Calculated properties

Pt(CH2CHCH2)2 on Si-terminated PtSi(011) (cell axes b < a < c) pre-covered with 15.8 Si/nm², 1.58 nm² cell by rev-vdW-DF2 (remark: this method missed its lab check on clean surfaces; the surface itself rearranges; the search may have missed a lower arrangement of the layer; it binds differently on the clean surface) => adsorption energy penalty vs. the clean surface (positive = weaker binding) 0.93 eV
Mo(C6H6) adsorbed on Mo(321) precovered with 16.2 O per nm², 1.11 nm² cell by rev-vdW-DF2 (remark: this method missed its lab check on clean surfaces; an adsorbed state may be short-lived; an adsorbate's ring lies on the surface, and has nearly left its metal; it binds differently on the clean surface) => adsorption energy penalty vs. the clean surface (positive = weaker binding) 0.74 eV